We ran r2SCAN on SrInP in P4/nmm, no. 129 and found that its compression modulus is 39 GPa.
When Pb<sub>5</sub>SnTe<sub>6</sub> in C2/m, no. 12 is calculated with PBEsol, the compression modulus is 45 GPa.
When Hf2ZrAlN in Cmc21 is calculated with PET-OMAD-S (machine-learned potential), the compression modulus is 134 GPa.
We ran r2SCAN on LaYFe<sub>2</sub>CGe<sub>2</sub> in Cm, no. 8 and found that its compression modulus is 103 GPa.
We ran PBEsol on CaPbTeS in P4/mmm, no. 123 and found that its compression modulus is 49 GPa.
We ran PBEsol on Nb<sub>3</sub>MoAl<sub>4</sub> in I4mm, no. 107 and found that its compression modulus is 145 GPa.
We ran PBEsol on MgZn2Al2 in I4/mmm and found that its compression modulus is 71 GPa.
We ran SevenNet-0 (machine-learned potential) on Co2Ni2CuRu2 in Pm and found that its compression modulus is 224 GPa.